Calculated properties

[PBEsol+D3(BJ)] alpha-O (C2/m), at 1.5 GPa: calculated Eg = 1.3 eV
[r2SCAN meta-GGA] LiNbO3-type ZnGeO3 (R3c), +2% uniaxial strain along [11-20], other dimensions held: calculated Eg = 2.2 eV